Within HSE, an O vacancy near the interface of SiO2 on 4H-SiC(11-20) (0.6 Å into the amorphous SiO2 from interface 1, at a site bonded to 2 Si) (remark: one site in one model; this method missed its lab check; includes rebonding) is found to have an ε_vert(+2 → +1) − E_VBM of 4H-SiC of 1.87 eV, a relaxation energy after the vertical transition from charge +2 to +1 of 1.87 eV and a ΔQ = (Σ mi ΔR_i²)^½ between charge states +2 and +1 of 5.3 amu^½ Å.